Simulation summary

an isolated Cu adatom on Al(111) with 25% Pd in the top layer was studied in r2SCAN+rVV10 (remark: this method missed its lab check on metal adatoms; the added element's arrangement is assumed; one such structure, met by chance), where its Ead from the free atom, after surface incorporation or rearrangement equals -3.608 eV. Within r2SCAN+rVV10, a single Mo atom adsorbed on a pseudomorphic Pd bilayer on W(110) (remark: this method missed its lab check on metal adatoms; the added element's arrangement is assumed; one such structure, met by chance) is found to have an Ead from the free atom, after surface incorporation or rearrangement of -4.652 eV.